crystal  system  method  remark  result
dried a-SiO2 with strained, exposed Si atoms and 1.4 free OH groups per nm²  surface Si atom (bonded to 3 O, and to Cl of the adsorbate; 1.5 Å below the adsorbate-free surface's top heavy atom) beside reacted BCl3 (split into BCl2 (on O) and Cl (on Si)), coverage 0.69 per nm²  r2SCAN ΔSCF on r2SCAN+rVV10 geometries  its lab check passed, but had no case like this; one small patch, and a learned potential made the glass; the surface is metastable, as it has a lower form; other products may be lower  core-level Si 2p3/2 binding energy (from the vacuum level of the adsorbate-free surface, calibrated to one measured line) 109.17 eV; core-level Si 2p3/2 binding-energy shift (relative to the substrate's own line) 0.36 eV; initial-state part of the Si 2p3/2 shift (relative to the substrate's own line) 0.45 eV; final-state (screening) part of the Si 2p3/2 shift (relative to the substrate's own line) -0.09 eV
Si(100)-(2×1), with one H on each dimer atom  surface Si atom (bonded to H and 2 Si, and to Sn of the adsorbate; level with the adsorbate-free surface's top heavy atom) beside reacted SnCl4 (split into Cl3Sn (on Si) and Cl (on Si)), coverage 0.85 per nm²  HSE06 ΔSCF on r2SCAN+rVV10 geometries  its lab check passed, but had no case like this; other products may be lower  core-level Si 2p3/2 binding energy (from the vacuum level of the adsorbate-free surface, calibrated to one measured line) 104.49 eV; core-level Si 2p3/2 binding-energy shift (relative to the substrate's own line) 0.58 eV
pristine NiSi(010) in the Pnma setting with b as the smallest lattice parameter  surface Si atom (bonded to 4 Ni and Si, and to Si of the adsorbate; 0.1 Å above the adsorbate-free surface's top heavy atom) beside reacted SiH4 (split into SiH3 (on Ni and Si) and H (on Si)), coverage 0.89 per nm²  PBEsol ΔSCF on r2SCAN+rVV10 geometries  its lab check passed, but had no case like this; the thin slab distorts; the surface is metastable, as it has a lower form; other products may be lower  core-level Si 2p3/2 binding energy (from the Fermi level, calibrated to one measured line) 99.46 eV; core-level Si 2p3/2 binding-energy shift (relative to the substrate's own line) -0.30 eV
bare CoSi2(111), ending in a Si-Co-Si trilayer  surface Si atom (bonded to 3 Co and 2 Si, and to Co of the adsorbate; level with the adsorbate-free surface's top heavy atom) beside reacted Co2(CO)8 (split into 2 × C4CoO4 (on Co and Si)), coverage 0.91 per nm²  r2SCAN ΔSCF on r2SCAN+rVV10 geometries  its lab check passed, but had no case like this; other products may be lower  core-level Si 2p3/2 binding energy (from the Fermi level, calibrated to one measured line) 99.06 eV; core-level Si 2p3/2 binding-energy shift (relative to the substrate's own line) -0.33 eV; initial-state part of the Si 2p3/2 shift (relative to the substrate's own line) -0.24 eV; final-state (screening) part of the Si 2p3/2 shift (relative to the substrate's own line) -0.09 eV
non-crystalline Si3N4 functionalized with NH2 at 4.3 groups/nm² and NH at 4.3 groups/nm²  surface Si atom (bonded to 3 N, and to N of the adsorbate; 1.3 Å below the adsorbate-free surface's top heavy atom) beside intact adsorbed Hf(NMe2)4, coverage 0.86 per nm²  HSE06 ΔSCF on r2SCAN+rVV10 geometries  its lab check passed, but had no case like this; one small patch, and a learned potential made the glass; the surface is metastable, as it has a lower form; a bond of the surface opens  core-level Si 2p3/2 binding energy (from the vacuum level of the adsorbate-free surface, calibrated to one measured line) 106.13 eV; core-level Si 2p3/2 binding-energy shift (relative to the substrate's own line) 0.86 eV
amorphous Al2O3 with 7.2 OH per nm²  Si atom (bonded to 4 Br, and to O of the surface) of intact adsorbed SiBr4, coverage 0.90 per nm²  PBEsol ΔSCF on r2SCAN+rVV10 geometries  its lab check passed, but had no case like this; one small patch, and a learned potential made the glass; the surface is metastable, as it has a lower form; at best metastable, as a reacted form is lower  core-level Si 2p3/2 binding energy (from the vacuum level of the adsorbate-free surface, calibrated to one measured line) 107.96 eV